HSE06 predicts that Pd$_{3}$Se [Cmcm, No. 63] has a volume of 16.5 Å³ per atom.